Al5Mo (R-3c), Al vacancy by RPBE + transition-state theory with r2SCAN vibrations (remark: the same calculation in r2SCAN missed its lab check on diffusion in compounds) => log10 of the basal-plane defect diffusion coefficient in cm²/s at 300 °C -6.3
CaSi2 (R-3m), Si_Ca-V_Ca pair by PBEsol + transition-state theory with r2SCAN vibrations (remark: the same calculation in r2SCAN missed its lab check on diffusion in compounds; a lower path may exist) => log10 of the basal-plane defect diffusion coefficient in cm²/s at 300 °C -9.3
V_Zr at the Si-terminated (010) surface of CrB-type ZrSi, ideal cut, lowest-energy termination by r2SCAN + transition-state theory with r2SCAN vibrations (remark: this method missed its lab check on pure metals' adatoms; uses lower magnetic states in which it wasn't relaxed) => lg D_defect (D in cm²/s, 300 °C, ⊥ [001]) -26.9, log10 of the surface-layer thickness–diffusivity product for mass transport (δD, cm^3 s^-1), 100 °C, across [001], at exact stoichiometry -76.0, log10 of the surface-layer thickness–diffusivity product for mass transport (δD, cm^3 s^-1), 300 °C, across [001], at exact stoichiometry -52.1, log10 of the surface-layer thickness–diffusivity product for mass transport (δD, cm^3 s^-1), 400 °C, across [001], at exact stoichiometry -45.5
NiSi (Pnma), nickel vacancy defect by r2SCAN + transition-state theory with r2SCAN vibrations (remark: this method missed its lab check on diffusion in compounds; a lower path may exist) => log10(D_defect,b / cm² s⁻¹) at 300 °C -19.8